formula & symmetry & method & transverse wave speed c$_{T}$ in a polycrystalline solid [km s⁻¹] & Debye temperature derived from elastic moduli [K] \\
\hline
ZrMnZn$_{2}$Cu$_{2}$ & Imm2 & PET-OMat-S (machine-learned potential) & 2.698 & 366.6 \\